At the r2SCAN+rVV10 level, a C atom (in C13H17Hf; bonded to H, 2 C and Hf; one of 8 alike) of the adsorbed product of the step O-H* + Hf(MeCp)2Me(OMe) → O-Hf(MeCp)2Me* + MeOH on silanol-terminated SiO2 (α-cristobalite, (101) face) with 4.9 single ≡Si–OH sites per nm² (at a coverage of 0.61/nm²) (remark: the product may have lower forms) shows a C–H bond length of 1.08 Å, a length of the C–C bond of 1.42 Å, a C–Hf bond length of 2.49 Å and a z − z(top heavy atom of the adsorbate-free surface) of 3.4 Å.